Computed values

When an O vacancy with added 2 H near the interface of amorphous Al2O3 on ZnO(11-20) (z = 0.5 Å into amorphous Al₂O₃, with z = 0 at interface 1) is calculated with TASK (remark: one site in one model; one charge is only metastable; the glass itself may hold the carrier; the passivant doesn't stay bonded at the defect; the same calculation in HSE06 missed its lab check), the Et − Ev (+4/+2), ZnO is 0.03 eV.